Calculated properties

1. hexagonal ZrN (P6₃/mmc), -1% uniaxial deformation along [11̄00]: SevenNet-l3i5 (machine-learned potential) E_strain 1.307 meV atom⁻¹, uniaxial stress (tension positive) -3.415 GPa
2. BaCd2P2 (P-3m1), -0.5% biaxial strain in the (11-20) plane: PET-OMAD-S+D3(BJ) (machine-learned potential) E_strain 0.477 meV atom⁻¹, ⟨σ_∥⟩ (tension positive) -0.651 GPa
3. 15R-ZnS (R3m), -0.5% uniaxial strain along [1-100]: PBE+D3(BJ) E_strain 0.110 meV atom⁻¹, uniaxial stress (tension positive) -0.451 GPa
4. VO₂(R), +2.4% biaxial (110) strain at constant perpendicular cell length: DFT-PBEsol (remark: doubtful) E_strain 21.16 meV atom⁻¹
5. rhombohedral Cu₂Cd₃P₁₀ (R3m), +0.5% uniaxial deformation along [11̄00]: DFT-PBE E_strain 0.180 meV atom⁻¹, uniaxial stress (tension positive) 0.582 GPa
6. tetragonal Co₂NiSi₆ (I4/mmm), +2% uniaxial deformation along [110]: PET-OMAD-S (machine-learned potential) E_strain 2.604 meV atom⁻¹, uniaxial stress (tension positive) 3.160 GPa
7. trigonal Hf₂NbO₆ (P3̄m1), +3% biaxial (0001) strain at constant perpendicular cell length: DFT-PBEsol E_strain 31.37 meV atom⁻¹, ⟨σ_∥⟩ (tension positive) 15.40 GPa
8. orthorhombic BaPbHf₂O₆ (Pmm2), +2.4% strain along [001], no Poisson relaxation: DFT-PBE E_strain 5.698 meV atom⁻¹, uniaxial stress (tension positive) 4.778 GPa
9. orthorhombic Cu₅NiSn₂ (Pmm2), +1.2% uniaxial deformation along [001]: DFT-r2SCAN (remark: doubtful) E_strain 0.460 meV atom⁻¹
10. monoclinic InGa₄Al₃N₈ (Cm), +3% strain along [001], no Poisson relaxation: DFT-PBE E_strain 9.910 meV atom⁻¹, uniaxial stress (tension positive) 8.960 GPa
11. tetragonal Pd₈In₂Se (P4/mmm), [100], [001] shear strain component = +4.5%: SevenNet-l3i5 (machine-learned potential) E_strain 5.041 meV atom⁻¹, shear component of the stress tensor 2.150 GPa
12. rhombohedral CdHgSSe (R3m), -1.5% strain along [0001], no Poisson relaxation: DFT-r2SCAN E_strain 1.847 meV atom⁻¹, uniaxial stress (tension positive) -1.298 GPa
13. tetragonal TiNbCuAl₅ (P4/mmm), biaxially strained by +1% in the (001) plane: PET-MAD-S 1.6 (machine-learned potential) E_strain 2.452 meV atom⁻¹, ⟨σ_∥⟩ (tension positive) 2.510 GPa
14. orthorhombic CoNiGe₂ (Pmn2₁), biaxially strained by -2% in the (001) plane: PET-OMAD-S (machine-learned potential) E_strain 6.770 meV atom⁻¹, ⟨σ_∥⟩ (tension positive) -4.263 GPa
15. VTiTaC3 (I4mm), +1.6% biaxial strain in the (001) plane, other dimensions held: PET-OMat-S (machine-learned potential) E_strain 11.01 meV atom⁻¹, ⟨σ_∥⟩ (tension positive) 10.35 GPa
16. SiSn (Cm), -0.75% uniaxial strain along [010]: GFN1-xTB (tight binding) E_strain 0.393 meV atom⁻¹, uniaxial stress (tension positive) -0.514 GPa